Simulation summary

Within r2SCAN, the (001) surface of triclinic Ba$_{12}$Zn$_{11}$PdZr$_{2}$S$_{28}$ [P1] (remark: may be polar) is found to have a surface energy per unit area of 0.58 J m-2.
Within r2SCAN, monoclinic ordered IrSn$_{2}$Ge$_{0.5}$Si$_{0.5}$ [P2$_{1}$] is found to have a shear modulus μ of 48 GPa and an E-modulus of 123 GPa.
Ti2Co3Si [P63/mmc] was studied in PBEsol, where its calculated density equals 6.98 g/cm3, its ΔE vs. competing phases equals -46 meV per atom and its total DOS at the Fermi energy equals 0.96 per eV per atom.
Within RPBE, the (011) surface of monoclinic MoO2 [P21/c] is found to have an E$_{ads}$(H) from RPBE of -0.63 eV.
Cd(SH)Cl [P63mc] was studied in r2SCAN+rVV10, where its electron density-of-states effective mass equals 0.33 m0, its DOS effective mass m$_{d}$* for holes equals 4.66 m0, its minimum interband spacing to the next-higher band over near-edge electron states equals 1.20 eV, its lightest principal electron mass equals 0.31 m0, its heaviest principal electron mass equals 0.39 m0 and its magnitude of the exchange splitting of the conduction band edge equals 0.00 eV.
tetragonal lead titanate [P4mm] was studied in HSE06, where its calculated band gap equals 2.92 eV.
Within HSE06, rhombohedral BaSrCaTeO$_{6}$ [R3] is found to have a net spin moment of 0.00 μB/atom.
rock-salt germanium monosulfide [Fm-3m] was studied in r2SCAN, where its calculated band gap equals 0.00 eV. In the lab, GeS (Pnma) shows a band gap of 1.7 eV (approximate value).
orthorhombic Ba$_{8}$Hf$_{8}$O$_{23}$(O$_{2}$) [Pmmm] was studied in HSE06, where its calculated band gap equals 4.89 eV.
normal spinel iron orthotitanate was studied in HSE06, where its maximum local magnetic moment equals 3.47 μ_B, its spontaneous magnetization equals 0.00 T and its energy change from FM to the most stable non-FM ordering equals -2 meV per magnetic atom. In the lab, Fe2TiO4 (Fd-3m) shows a saturation moment per atom of 0.029 μB (ulvöspinel, in a saturating field, approximate; weak net moment of a nominal antiferromagnet). In the lab, Fe2TiO4 (phase not stated) shows an ordered moment of 4.2 μB (for Fe, 4.2 K).
Within r2SCAN, the (001) surface of SiAs2 [Pnma] is found to have a surface energy per unit area of 0.05 J m-2.
rhombohedral gallium molybdate [R-3] was studied in r2SCAN+U, where its shear modulus μ equals 20 GPa and its E-modulus equals 48 GPa.
Within r2SCAN, NaBaSr4GeSe5 [Amm2] is found to have a calculated density of 4.33 g/cm3, a ΔE vs. competing phases of 54 meV per atom and a cohesive energy of 4.20 eV atom⁻¹.
monoclinic V$_{2}$O$_{5}$·3H$_{2}$O [C2] was studied in HSE06, where its calculated smallest valence-to-conduction band separation at the same k-point equals 3.33 eV.
orthorhombic tungsten ditelluride was studied in r2SCAN+rVV10, where its E$_{f}$ equals -0.12 eV atom⁻¹. In the lab, it shows a formation enthalpy of -38 kJ/mol (single crystal, 298.15 K, fluorine combustion calorimetry).
Within PBEsol, the (331) surface of L21 Fe$_{2}$TiSi (no spin) is found to have a surface energy per unit area of 3.27 J m-2.